{"compound": "AlSiP3", "space_group": "Pnma", "system": "holes", "method": "r2SCAN + SOC", "remark": "The undoped crystal's own electrons and holes change the coefficient by 10 μV/K or more up to 10¹⁸ per cm³ at 600 K and up to 10¹⁹ at 900 K, and the second set's often at heavier doping and lower temperature too. Those values hang on the gap, and on giving electrons and holes the same relaxation time. r2SCAN usually makes a gap too narrow. HSE06 gives these bands a gap of 0.87 eV", "thermoelectric power at 300 K and a carrier density of 1e+18 cm⁻³ [μV/K]": 509, "thermoelectric power at 300 K and a carrier density of 1e+19 cm⁻³ [μV/K]": 314, "thermoelectric power at 300 K and a carrier density of 1e+20 cm⁻³ [μV/K]": 136, "thermoelectric power at 300 K and a carrier density of 1e+21 cm⁻³ [μV/K]": 18}
{"compound": "Ag3BiS3", "space_group": "R3c", "system": "conduction-band electrons", "method": "HSE06 + SOC", "thermoelectric power at 300 K and a carrier density of 1e+18 cm⁻³ [μV/K]": -527, "thermoelectric power at 300 K and a carrier density of 1e+19 cm⁻³ [μV/K]": -330, "thermoelectric power at 300 K and a carrier density of 1e+20 cm⁻³ [μV/K]": -147, "thermoelectric power at 300 K and a carrier density of 1e+21 cm⁻³ [μV/K]": -40}
{"compound": "Mg2OSe", "space_group": "Pmmn", "system": "holes", "method": "HSE06 + SOC", "thermoelectric power at 300 K and a carrier density of 1e+18 cm⁻³ [μV/K]": 612, "thermoelectric power at 300 K and a carrier density of 1e+19 cm⁻³ [μV/K]": 413, "thermoelectric power at 300 K and a carrier density of 1e+20 cm⁻³ [μV/K]": 218, "thermoelectric power at 300 K and a carrier density of 1e+21 cm⁻³ [μV/K]": 44}
{"compound": "Bi2Sn2Se5", "space_group": "P-3m1", "system": "holes", "method": "r2SCAN + SOC", "remark": "The undoped crystal's own electrons and holes change the coefficient by 10 μV/K or more up to 10¹⁹ per cm³ at 300 K, up to 10²⁰ at 600 K and up to 10²⁰ at 900 K, and the second set's often at heavier doping and lower temperature too. Those values hang on the gap, and on giving electrons and holes the same relaxation time. r2SCAN usually makes a gap too narrow. HSE06 gives these bands a gap of 0.14 eV", "thermoelectric power at 300 K and a carrier density of 1e+18 cm⁻³ [μV/K]": 120, "thermoelectric power at 300 K and a carrier density of 1e+19 cm⁻³ [μV/K]": 220, "thermoelectric power at 300 K and a carrier density of 1e+20 cm⁻³ [μV/K]": 168, "thermoelectric power at 300 K and a carrier density of 1e+21 cm⁻³ [μV/K]": 64}
{"compound": "KY(BH4)4", "space_group": "Cmcm", "system": "holes", "method": "r2SCAN + SOC", "thermoelectric power at 300 K and a carrier density of 1e+18 cm⁻³ [μV/K]": 693, "thermoelectric power at 300 K and a carrier density of 1e+19 cm⁻³ [μV/K]": 495, "thermoelectric power at 300 K and a carrier density of 1e+20 cm⁻³ [μV/K]": 303, "thermoelectric power at 300 K and a carrier density of 1e+21 cm⁻³ [μV/K]": 137}
{"compound": "Ga4GeSb2Se", "space_group": "I-42m", "system": "electrons", "method": "HSE06 + SOC", "thermoelectric power at 300 K and a carrier density of 1e+18 cm⁻³ [μV/K]": -290, "thermoelectric power at 300 K and a carrier density of 1e+19 cm⁻³ [μV/K]": -139, "thermoelectric power at 300 K and a carrier density of 1e+20 cm⁻³ [μV/K]": -45}
{"compound": "Ba4Zn3F14", "space_group": "P-62m", "system": "conduction-band electrons", "method": "HSE06 + SOC", "thermoelectric power at 300 K and a carrier density of 1e+18 cm⁻³ [μV/K]": -419, "thermoelectric power at 300 K and a carrier density of 1e+19 cm⁻³ [μV/K]": -227, "thermoelectric power at 300 K and a carrier density of 1e+20 cm⁻³ [μV/K]": -77}
{"compound": "Sc2WO6", "space_group": "P42/mnm", "system": "conduction-band electrons", "method": "HSE06 + SOC", "thermoelectric power at 300 K and a carrier density of 1e+18 cm⁻³ [μV/K]": -653, "thermoelectric power at 300 K and a carrier density of 1e+19 cm⁻³ [μV/K]": -455, "thermoelectric power at 300 K and a carrier density of 1e+20 cm⁻³ [μV/K]": -260, "thermoelectric power at 300 K and a carrier density of 1e+21 cm⁻³ [μV/K]": -83}